According to r²SCAN, the (100) surface of spinel ZnGa2O4 in Fd-3m (ending in half a plane of Zn over 2 O, from the bulk band edges) has an ionisation energy of 6.83 eV. At the r²SCAN level, a (100)-oriented Ba₂BiScO₆ surface in Fm3̄m, No. 225 (terminated by BiScO₄ over Ba₂O₂, from the bulk band edges) shows an ionisation energy of 5.84 eV. At the r²SCAN level, a (010)-oriented Cu₂CdGeSe₃S surface in Cm, No. 8 (terminated by CuSe over CuSe, from the bulk band edges) shows an ionisation energy of 5.61 eV. At the r²SCAN level, the (13-40) surface of Tl3AsO4 in P63 (ending in half a plane of Tl2O2 over 2 Tl, AsO3, half a plane of Tl2O2 and 2 Tl, from the bulk band edges) shows an ionisation energy of 5.54 eV.